Computed values

Within MS-B86bl, RbCrSe2 (R3m) is found to have a magnetization M of 0.75 μB per atom.

Within DFT (r2SCAN), Ba4GeP (P4/mmm) is found to have a volume per atom of 40.3 Å^3/atom.

Sn3AsO4F3 (R3) was studied in SevenNet-0 (machine-learned potential) (remark: without LO-TO splitting), where its ω_max(Γ) equals 764 cm-1.

Within HISS, YSc3In2N6 (No. 156) (+3% biaxial strain in the (10-10) plane) is found to have a theoretical lowest direct bandgap of 2.450 eV, an energy difference ΔE with respect to the unstrained lattice of 28.71 meV atom⁻¹ and an avg. in-plane stress (+ = tension) of 11.98 GPa.

Cu2SiSe3 (No. 44) (at 0.5 GPa) was studied in DFT (r2SCAN), where its first-shell Si bond distance (max.) equals 2.421 Å and its ΔV/V equals -0.682 %.

Cd2SeTe (No. 122) was studied in DFT (r2SCAN) (remark: without LO-TO splitting), where its ω_max(Γ) equals 178 cm-1.

KNaS (No. 129) was studied in revPBE0, where its K0 equals 22 GPa.

Within DFT (r2SCAN), Au5Zn (No. 10) is found to have a b-axis length of 4.186 Å, a cell parameter along the c axis of 6.504 Å, a mass density of 17.12 g/cc, a ⟨dNN⟩ of 2.798 Å and a mean bond length at the Zn site for 12-fold coordination of 2.859 Å.